Simulation summary

Crystal	System	Functional	Remark	Most stable charge state over the full EF range of the a-In3GaZn2O8 bandgap [e]
O vacancy with 2 added F atoms near the amorphous Al2O3/amorphous In3GaZn2O8 interface	5.2 angstroms inside the Al2O3 (amorphous) from interface 1	hybrid DFT (HSE06)	one site in one model; shallow levels aren't counted	0.00